crystal, symmetry, system, method, remark, result
Ti3Zn2Si, "P4/mmm, tetragonal", -, vdW-DF3-opt2, -, density of states within about 0.2 eV of the Fermi level 0.918 states/eV per atom
Zr2HfIn3, "P4/mmm, tetragonal", -, WC, -, density of states within about 0.2 eV of the Fermi level 0.641 states/eV per atom
Ti2HfZn, "I4/mmm, tetragonal", -, r²SCAN+SOC, -, density of states within about 0.2 eV of the Fermi level 0.885 states/eV per atom; mean Fermi velocity 2.207 10⁵ m/s
TiLiB, "Cmcm, orthorhombic", -, BEEF-vdW, doubtful: it relaxed to a cell whose proportions differ from the given one's by over 8%, density of states within about 0.2 eV of the Fermi level 0.650 states/eV per atom
Sr3InO, "Pm-3m, cubic", lattice fixed to that of Ba3InO, DFT-HSE06, -, density of states within about 0.2 eV of the Fermi level 0.640 states/eV per atom
Ti2MoAu, "Fm-3m, cubic", -, DFT-PBEsol, -, density of states within about 0.2 eV of the Fermi level 0.955 states/eV per atom; mean Fermi velocity 3.146 10⁵ m/s
TaCuAl2, "P4/mmm, tetragonal", lattice fixed to that of TaCuGa2, MS1, -, density of states within about 0.2 eV of the Fermi level 0.259 states/eV per atom; mean Fermi velocity 6.548 10⁵ m/s
PdPt2Al3, "P4/mmm, tetragonal", lattice fixed to that of PdNi2Al3, DFT-PBEsol, -, "density of states within about 0.2 eV of the Fermi level 0.298 states/eV per atom; Drude plasma energy (mean over directions) 7.761 eV; Drude plasma energy (in the basal plane) 8.009 eV; Drude plasma energy (along c) 7.239 eV; resistivity times mean free path, ρλ (mean over directions) 8.272 10⁻¹⁶ Ω m²; resistivity times mean free path, ρλ (in the basal plane) 7.545 10⁻¹⁶ Ω m²"
HfPd5, "Cmmm, orthorhombic", lattice fixed to that of TiPd5, DFT-r2SCAN, -, density of states within about 0.2 eV of the Fermi level 0.343 states/eV per atom
Hf6NiPt, "Pm-3, cubic", -, DFT-HSE06, -, density of states within about 0.2 eV of the Fermi level 0.846 states/eV per atom; shear modulus (Hill average) 17.87 GPa; Young's modulus (Hill average) 51.35 GPa; elastic constant C11 207.2 GPa; elastic constant C12 99.49 GPa; elastic constant C44 6.64 GPa
Hf3InB, "Pm-3m, cubic", -, DFT-PBEsol, -, density of states within about 0.2 eV of the Fermi level 0.492 states/eV per atom; shear modulus (Hill average) 92.12 GPa; Young's modulus (Hill average) 224.5 GPa; elastic constant C11 298.1 GPa; elastic constant C12 50.44 GPa; elastic constant C44 75.45 GPa
Ti3Mo5, "Cmmm, orthorhombic", -, DFT-HSE06, -, density of states within about 0.2 eV of the Fermi level 1.006 states/eV per atom